TiIr<sub>2</sub>Cu in #123, neutral iridium vacancy defect, 32-atom cell / DFT-r2SCAN / density of states within about 0.4 eV of the Fermi energy: 0.676 states/eV per atom
Ca<sub>2</sub>MgPt<sub>4</sub>Al<sub>3</sub> in #115 / DFT-r2SCAN / density of states within about 0.4 eV of the Fermi energy: 0.415 states/eV per atom
Zr<sub>3</sub>TiSb<sub>2</sub>As<sub>2</sub> in #156, neutral antisite titanium on the antimony sublattice (next to 3 Ti and 3 Zr), 32-atom cell / optB88-vdW / density of states within about 0.4 eV of the Fermi energy: 0.637 states/eV per atom
Ti<sub>4</sub>As<sub>3</sub> in #220, neutral titanium vacancy defect, 28-atom cell / DFT (LDA) / density of states within about 0.4 eV of the Fermi energy: 0.781 states/eV per atom
BaSrCu<sub>2</sub>Ge<sub>6</sub> in #38 / BEEF-vdW / density of states within about 0.4 eV of the Fermi energy: 0.280 states/eV per atom / alloy formation enthalpy from the I4mm parent compounds SrCuGe<sub>3</sub> and BaCuGe<sub>3</sub>: 1.714 meV/atom
ScMn<sub>2</sub>Al<sub>4</sub> in #139 / rVV10 / density of states within about 0.4 eV of the Fermi energy: 0.692 states/eV per atom / spin polarisation in the vicinity of the Fermi level: 1.67 % / largest atomic spin magnetic moment: 1.986 Bohr magnetons / MAE per atom (> 0 for easy axis): -0.043 meV/atom / volumetric magnetocrystalline anisotropy K<sub>mc</sub> (positive for easy axis, negative for easy plane): -0.460 MJ/m³ / element-resolved orbital moment for the most magnetic element: 0.034 Bohr magnetons
Nb<sub>2</sub>Mn<sub>3</sub>Ge in #166, neutral manganese vacancy defect, 24-atom cell / revTPSS / density of states within about 0.4 eV of the Fermi energy: 1.053 states/eV per atom / spin polarisation in the vicinity of the Fermi level: 19.62 % / largest atomic spin magnetic moment: 2.013 Bohr magnetons
ScRuPtSn in #119, neutral antisite platinum on the tin sublattice, 32-atom cell / MS1 / density of states within about 0.4 eV of the Fermi energy: 0.356 states/eV per atom
Mg19AlPd8Cu4 in Cm / HISS / density of states within about 0.4 eV of the Fermi energy: 0.275 states/eV per atom
Sc<sub>3</sub>RuAl<sub>2</sub> in #123, nickel-for-ruthenium substitution, 1 in 4 / SOGGA / density of states within about 0.4 eV of the Fermi energy: 0.457 states/eV per atom
ZrTiNb<sub>2</sub>Mn<sub>8</sub> in #156 / LAK (remark: doubtful: the cells may be in different spin or electronic states, so their differences needn't come from the stated change) / density of states within about 0.4 eV of the Fermi energy: 1.292 states/eV per atom
MgLi3 in Pm-3m, Al substituting for Li, 1 in 24 / DFT-HSE06 / density of states within about 0.4 eV of the Fermi energy: 0.328 states/eV per atom
Y<sub>2</sub>BiO<sub>2</sub> in #139 / DFT-PBEsol / density of states within about 0.4 eV of the Fermi energy: 0.124 states/eV per atom
GdCoSi<sub>3</sub> in #107 / DFT-r2SCAN / density of states within about 0.4 eV of the Fermi energy: 0.306 states/eV per atom / spin polarisation in the vicinity of the Fermi level: 1.36 % / largest atomic spin magnetic moment: 7.048 Bohr magnetons
Y6Sb2As3Te in P-1, neutral Te interstitial, 36-atom cell / DFT-PBEsol / density of states within about 0.4 eV of the Fermi energy: 0.240 states/eV per atom
TiMoSn in #139, neutral tin vacancy defect, 30-atom cell / DFT-r2SCAN / density of states within about 0.4 eV of the Fermi energy: 0.759 states/eV per atom
L21 TiCu<sub>2</sub>Al, nickel-for-copper substitution, 1 in 16 / DFT-HSE06 / density of states within about 0.4 eV of the Fermi energy: 0.304 states/eV per atom
delta-Sb<sub>2</sub>Te, scandium-for-antimony substitution (site 1 of 3), 1 in 24 / optB88-vdW (remark: doubtful) / density of states within about 0.4 eV of the Fermi energy: 0.261 states/eV per atom
Ni<sub>9</sub>Si<sub>2</sub>Sb in #123, neutral antisite antimony on the nickel sublattice (site 4 of 4), 48-atom cell / r²SCAN+rVV10 / density of states within about 0.4 eV of the Fermi energy: 0.615 states/eV per atom
AuSnSb in #198 / WC / density of states within about 0.4 eV of the Fermi energy: 0.439 states/eV per atom
CaRhGeSi2 in I4mm, neutral Ge vacancy, 25-atom cell / DFT-r2SCAN / density of states within about 0.4 eV of the Fermi energy: 0.389 states/eV per atom
PdF5 in C2/c / DFT (LDA) / density of states within about 0.4 eV of the Fermi energy: 0.788 states/eV per atom
ordered Zr<sub>0.875</sub>Ti<sub>0.125</sub>N in #123, neutral nitrogen vacancy defect (site 3 of 4), 32-atom cell / HISS / density of states within about 0.4 eV of the Fermi energy: 0.311 states/eV per atom
BaSrMgIn in #216, zinc-for-magnesium substitution, 1 in 8 / DFT-r2SCAN / density of states within about 0.4 eV of the Fermi energy: 0.748 states/eV per atom
BaCaAu10 in Pmmm, neutral O interstitial, 24-atom cell / r²SCAN+SOC / density of states within about 0.4 eV of the Fermi energy: 0.288 states/eV per atom
hexagonal ditantalum nitride in #162, molybdenum-for-tantalum substitution, 1 in 18 / r²SCAN+SOC / density of states within about 0.4 eV of the Fermi energy: 0.377 states/eV per atom
Ti<sub>6</sub>Ga<sub>2</sub>As in #189, lithium-for-gallium substitution, 16.7% Li / DFT-r2SCAN / density of states within about 0.4 eV of the Fermi energy: 0.882 states/eV per atom
Hf<sub>2</sub>ZrNb<sub>2</sub>S<sub>10</sub> in #156, tantalum-for-niobium substitution (site 1 of 2), 1 in 6 / HSE06+D3(BJ) / density of states within about 0.4 eV of the Fermi energy: 0.252 states/eV per atom
TiNbC<sub>2</sub> in #123, neutral boron interstitial defect, 32-atom cell / DFT-PBEsol / density of states within about 0.4 eV of the Fermi energy: 0.320 states/eV per atom
La<sub>6</sub>Al<sub>2</sub>O in #225 / r²SCAN+SOC / density of states within about 0.4 eV of the Fermi energy: 0.972 states/eV per atom
YPb<sub>3</sub> in #221, calcium-for-yttrium substitution, 25% Ca / WC / density of states within about 0.4 eV of the Fermi energy: 0.546 states/eV per atom
Hf<sub>4</sub>AlC<sub>3</sub> in #194, nitrogen-for-carbon substitution (site 1 of 2), 16.7% N / DFT-PBEsol / density of states within about 0.4 eV of the Fermi energy: 0.289 states/eV per atom